Calculated properties

- trigonal MgZnMo2N4 (P-3m1, no. 164): r2SCAN hole effective mass (harmonic mean over directions) 0.653 m₀
- orthorhombic Cs4K2Rb2SeS3 (Fmm2, no. 42): HISS (remark: doubtful) hole effective mass (harmonic mean over directions) 2.276 m₀